Simulation summary

| crystal | symmetry | system | functional | remark | result |
|---|---|---|---|---|---|
| TlYS2 | R-3m | neutral Y-on-Tl antisite, 28-atom cell | DFT (r2SCAN) | - | mean radial shift ⟨Δr⟩ of the defect's first neighbours (negative if inward) -0.203 Å; largest displacement of a host atom 0.212 Å |
| CuAu-ordered Ga₀.₅In₀.₅Sb | P-4m2 | Sn dopant on a Ga site (Sn_Ga), Sn doping level: 25% | DFT-PBEsol | - | a-axis length 4.532 Å; c 6.397 Å; mean dopant–neighbour distance over the 4 closest atoms 2.858 Å; per-atom volume change ΔV/V0 4.114 % |
| B6C3SeS2 | - | neutral B-on-C antisite in a sheet, 36-atom cell | DFT-PBEsol | - | vertical distance between the top and bottom atoms 2.934 Å; mean radial shift ⟨Δr⟩ of the defect's first neighbours (negative if inward) 0.041 Å; largest displacement of a host atom 0.090 Å |
| MoSSe | Cm | two-dimensional crystal, N = 5 layers | DFT (LDA) | doubtful | valence band maximum below the vacuum level 5.37 eV |